Calculated properties

Crystal; Symmetry; System; Theory; Remark; Result
Rh2ZnIn2; P4/mbm, tetragonal; neutral Zn_In, 30-atom cell, from the pure elements; DFT-LDA; doubtful: it includes the strain energy of another functional's geometry; E_f 0.51 eV
MgZrSe2; P63/mmc; -; GGA-PBEsol; -; cell volume per atom 19.8 Å³/atom